We ran GGA-PBEsol on F(O) (next to 2 Cu) in LuCuO3 (space group Pnma) (1/24 substitution) (remark: doubtful) and found that its net spin magnetisation per cell is 0.106 Bohr magnetons and its largest single-site spin moment (m_max) is 0.012 Bohr magnetons. When neutral Co(Rh) in TaMoRh3Co3 (space group P-6m2) (24 atoms per supercell) is calculated with r²SCAN (remark: doubtful), the net spin magnetisation per cell is 10.09 Bohr magnetons. We ran r²SCAN on P(Se) in MgCdSe2 (space group P-4m2) (1/16 substitution) and found that its net spin magnetisation per cell is 1 Bohr magnetons and its largest single-site spin moment (m_max) is 0.295 Bohr magnetons. We ran HSE on Ge substituting for In in Li2InAlSe4 (space group I-42m) (1 in 4) (remark: doubtful) and found that its net spin magnetisation per cell is 0.500 Bohr magnetons and its largest single-site spin moment (m_max) is 0.095 Bohr magnetons. When Bi(Cd) (site 1 of 2) in MgCd3Te4 (space group Amm2) (16.7% Bi substitution) is calculated with LDA (remark: doubtful), the net spin magnetisation per cell is 0.325 Bohr magnetons and the largest single-site spin moment (m_max) is 0.088 Bohr magnetons. When a neutral O vacancy (next to 1 Mn and 1 Ti) in Ba3Ti2MnO9 (space group P-3m1) (30-atom cell) is calculated with BLYP, the net spin magnetisation per cell is 8 Bohr magnetons and the largest single-site spin moment (m_max) is 3.469 Bohr magnetons. When vanadium incorporated on the Sn sublattice in zinc tin antimonide (space group I-42d) (1/8 substitution) is calculated with AK13 (remark: doubtful: the moment doesn't fit the electron count, so bands are partly filled on this k-mesh), the net spin magnetisation per cell is 1.75 Bohr magnetons and the largest single-site spin moment (m_max) is 2.364 Bohr magnetons. When neutral Vac(I) in silver mercury iodide (space group I-4) (35 atoms per supercell) is calculated with GGA-PBEsol (remark: doubtful: the moment doesn't fit the electron count, so bands are partly filled on this k-mesh), the net spin magnetisation per cell is 0.667 Bohr magnetons and the largest single-site spin moment (m_max) is 0.154 Bohr magnetons. When Te(Sb) in CsSnSb (space group P6_3mc) (1/8 substitution) is calculated with LAK (remark: doubtful: the moment doesn't fit the electron count, so bands are partly filled on this k-mesh), the net spin magnetisation per cell is 0.666 Bohr magnetons and the largest single-site spin moment (m_max) is 0.082 Bohr magnetons. We ran LDA on Cl(O) (site 1 of 6) in WMoO6 (space group Pm) (1/24 substitution) (remark: doubtful) and found that its net spin magnetisation per cell is 0.112 Bohr magnetons and its largest single-site spin moment (m_max) is 0.030 Bohr magnetons. When Bi substituting for Mg (site 2 of 3) in Mg3Cd3SSe5 (space group Cm) (1 in 9) is calculated with LDA (remark: doubtful: the moment doesn't fit the electron count, so bands are partly filled on this k-mesh), the net spin magnetisation per cell is 0.750 Bohr magnetons and the largest single-site spin moment (m_max) is 0.410 Bohr magnetons. We ran r²SCAN on Cu(Ge) in γ-magnesium orthogermanate (25% Cu substitution) and found that its net spin magnetisation per cell is 3 Bohr magnetons and its largest single-site spin moment (m_max) is 1.102 Bohr magnetons.